Sc3As2S [C2/c] by r2SCAN+rVV10 -> density of states within about 0.4 eV of the Fermi level 0.316 states/eV per atom
GaIr₄MoRh₂ [P4/mmm] by vdW-DF-cx -> density of states within about 0.4 eV of the Fermi level 0.659 states/eV per atom
GeMo₃Nb₃Sn [R3] by WC -> density of states within about 0.4 eV of the Fermi level 0.487 states/eV per atom
Hf₄InMgN₂ [P6̄m2] by r2SCAN -> density of states within about 0.4 eV of the Fermi level 0.397 states/eV per atom
Ca2Mg5As3N2 [I4/mmm], neutral C interstitial, 24-atom cell by HSE12s -> density of states within about 0.4 eV of the Fermi level 0.004 states/eV per atom
AgMg₃Pt₁₂ [P4/mmm], neutral Mg-on-Pt antisite defect (site 3 of 5), 32-atom host supercell by r2SCAN -> density of states within about 0.4 eV of the Fermi level 0.699 states/eV per atom
K₃O₉Ta₂Ti [P3̄m1], neutral vacant Ta site, 30-atom host supercell by r2SCAN-L (remark: doubtful: the cell, or its vacuum, may be too small for this result) -> density of states within about 0.4 eV of the Fermi level 0.395 states/eV per atom
Au₄Ga₃La₂Sb [P4̄m2], neutral Ga self-interstitial, 30-atom host supercell by r2SCAN -> density of states within about 0.4 eV of the Fermi level 0.427 states/eV per atom